Relaxed structures from a DFT study of the etch step CH3Cl(g) → CH3 (on 1 Ru) + Cl (on 1 Ru) (CH3Cl breaking its C-Cl bond) on bare RuO2(110)

They can include metastable forms and reference structures, such as a clean host or a free molecule. Learned potentials proposed many of the starting structures, and made any amorphous part.

A slab (CClH3O72Ru36, net moment 10.2 μB), relaxed in r2SCAN+rVV10 with the first 36 atoms held:
113
Lattice="11.253 0 0 -4.1649 10.4539 0 0 0 25" pbc="T T F"
O 0 0 6
O 8.683 1.742 6
O 6.114 3.484 6
O 3.544 5.227 6
O 0.975 6.969 6
O -1.594 8.711 6
O 2.367 0.725 7.229
Ru 4.341 0.871 7.229
Ru 9.967 0.871 7.229
O 6.316 1.017 7.229
O -0.202 2.467 7.229
Ru 1.772 2.613 7.229
Ru 7.398 2.613 7.229
O 3.746 2.759 7.229
O 8.481 4.21 7.229
Ru -0.797 4.356 7.229
Ru 4.829 4.356 7.229
O 1.177 4.501 7.229
O 5.911 5.952 7.229
Ru 2.26 6.098 7.229
Ru 7.886 6.098 7.229
O -1.392 6.244 7.229
O 3.342 7.694 7.229
Ru -0.31 7.84 7.229
Ru 5.316 7.84 7.229
O 7.29 7.986 7.229
O 0.773 9.436 7.229
Ru -2.879 9.582 7.229
Ru 2.747 9.582 7.229
O 4.721 9.728 7.229
O 0 0 8.457
O 8.683 1.742 8.457
O 6.114 3.484 8.457
O 3.544 5.227 8.457
O 0.975 6.969 8.457
O -1.594 8.711 8.457
O 4.342 0.871 9.101
O 1.774 2.612 9.099
O -0.801 4.358 9.104
O 7.885 6.099 9.105
O 5.319 7.839 9.104
O 2.746 9.583 9.1
Ru 5.627 0 10.326
Ru 3.058 1.742 10.326
Ru 0.488 3.484 10.318
Ru 9.161 5.233 10.337
Ru 6.609 6.964 10.337
Ru 4.031 8.712 10.321
Ru 0 0 10.416
O 1.974 0.146 10.38
O 6.71 1.596 10.381
Ru 8.684 1.742 10.417
O -0.595 1.888 10.376
O 4.139 3.339 10.381
Ru 6.113 3.484 10.417
O 8.087 3.631 10.383
O 1.571 5.081 10.376
Ru 3.544 5.227 10.417
O 5.519 5.372 10.382
O -1 6.825 10.383
Ru 0.975 6.969 10.416
O 2.949 7.115 10.377
O 7.685 8.565 10.382
Ru -1.595 8.712 10.418
O 0.38 8.857 10.381
O 5.114 10.308 10.377
O -0.796 4.355 11.548
O 4.342 0.87 11.566
O 1.773 2.613 11.564
O 7.884 6.1 11.596
O 5.317 7.84 11.555
O 2.747 9.583 11.566
O 11.25 0.004 12.344
O 8.688 1.736 12.343
O 6.111 3.483 12.342
O 3.54 5.229 12.345
O 0.982 6.968 12.342
O -1.594 8.715 12.342
Ru 4.343 0.87 13.419
Ru 1.778 2.61 13.417
Ru -0.791 4.351 13.396
Ru 5.31 7.844 13.405
Ru 2.745 9.584 13.418
Ru 7.888 6.098 13.493
O 2.383 0.741 13.616
O 6.304 1 13.616
O -0.185 2.485 13.612
O 3.738 2.739 13.616
O 8.508 4.216 13.574
O 1.167 4.48 13.613
O 5.906 5.981 13.592
O -1.387 6.217 13.574
O 3.352 7.714 13.619
O 7.262 7.981 13.591
O 0.785 9.455 13.616
O 4.707 9.712 13.619
Ru 9.971 0.872 13.667
Ru 7.403 2.616 13.651
Ru 4.83 4.362 13.658
Ru 2.259 6.096 13.667
Ru -0.31 7.835 13.651
Ru -2.886 9.58 13.658
O 0.001 0.006 14.784
O 8.691 1.754 14.783
O 6.124 3.494 14.77
O 3.539 5.224 14.781
O 0.966 6.958 14.786
O -1.599 8.699 14.768
Cl 7.88 6.103 15.976
H 9.188 4.139 16.1
H -1.055 5.658 16.106
C -1.939 5.149 16.488
H -1.95 5.151 17.574

A slab (CClH3O72Ru36, net moment 10.2 μB), relaxed in r2SCAN+rVV10 with the first 36 atoms held:
113
Lattice="11.253 0 0 -4.1649 10.4539 0 0 0 25" pbc="T T F"
O 0 0 6
O 8.683 1.742 6
O 6.114 3.484 6
O 3.544 5.227 6
O 0.975 6.969 6
O -1.594 8.711 6
O 2.367 0.725 7.229
Ru 4.341 0.871 7.229
Ru 9.967 0.871 7.229
O 6.316 1.017 7.229
O -0.202 2.467 7.229
Ru 1.772 2.613 7.229
Ru 7.398 2.613 7.229
O 3.746 2.759 7.229
O 8.481 4.21 7.229
Ru -0.797 4.356 7.229
Ru 4.829 4.356 7.229
O 1.177 4.501 7.229
O 5.911 5.952 7.229
Ru 2.26 6.098 7.229
Ru 7.886 6.098 7.229
O -1.392 6.244 7.229
O 3.342 7.694 7.229
Ru -0.31 7.84 7.229
Ru 5.316 7.84 7.229
O 7.29 7.986 7.229
O 0.773 9.436 7.229
Ru -2.879 9.582 7.229
Ru 2.747 9.582 7.229
O 4.721 9.728 7.229
O 0 0 8.457
O 8.683 1.742 8.457
O 6.114 3.484 8.457
O 3.544 5.227 8.457
O 0.975 6.969 8.457
O -1.594 8.711 8.457
O 4.341 0.871 9.101
O 1.773 2.613 9.1
O -0.801 4.358 9.105
O 7.886 6.098 9.106
O 5.32 7.837 9.104
O 2.746 9.583 9.1
Ru 5.627 0 10.326
Ru 3.056 1.742 10.326
Ru 0.487 3.484 10.321
Ru 9.161 5.232 10.339
Ru 6.611 6.963 10.337
Ru 4.031 8.711 10.319
Ru -0.001 0 10.415
O 1.974 0.146 10.38
O 6.709 1.596 10.381
Ru 8.684 1.742 10.416
O -0.595 1.888 10.376
O 4.139 3.339 10.38
Ru 6.113 3.484 10.418
O 8.087 3.63 10.383
O 1.57 5.08 10.377
Ru 3.544 5.227 10.417
O 5.52 5.372 10.382
O -1.001 6.824 10.382
Ru 0.975 6.968 10.415
O 2.949 7.115 10.377
O 7.686 8.566 10.382
Ru -1.594 8.712 10.417
O 0.38 8.856 10.38
O 5.113 10.308 10.375
O 5.319 7.841 11.55
O 4.341 0.87 11.565
O 1.772 2.613 11.565
O -0.799 4.354 11.556
O 7.885 6.099 11.599
O 2.747 9.582 11.565
O 11.248 0.005 12.341
O 8.687 1.737 12.344
O 6.113 3.482 12.342
O 3.54 5.227 12.343
O 0.979 6.968 12.342
O -1.592 8.713 12.342
Ru 4.341 0.869 13.417
Ru 1.774 2.611 13.417
Ru -0.793 4.351 13.405
Ru 5.309 7.842 13.399
Ru 2.742 9.583 13.417
Ru 7.885 6.098 13.498
O 2.38 0.742 13.61
O 6.301 0.998 13.612
O -0.188 2.484 13.619
O 3.735 2.738 13.615
O 8.508 4.213 13.594
O 1.165 4.481 13.613
O 5.906 5.979 13.59
O -1.389 6.215 13.58
O 3.353 7.713 13.613
O 7.264 7.98 13.589
O 0.782 9.454 13.617
Ru -2.886 9.582 13.644
O 4.705 9.708 13.617
Ru 9.966 0.87 13.669
Ru 7.403 2.612 13.656
Ru 4.83 4.36 13.657
Ru 2.259 6.096 13.666
Ru -0.309 7.829 13.654
O 8.681 1.733 14.782
O 6.118 3.488 14.77
O 3.542 5.226 14.781
O 0.978 6.966 14.782
O -1.604 8.699 14.767
O 7.085 10.45 14.782
Cl 7.9 5.965 15.988
H 6.394 7.779 16.245
H -3.141 8.277 16.418
C 7.361 7.538 16.677
H 7.28 7.376 17.747
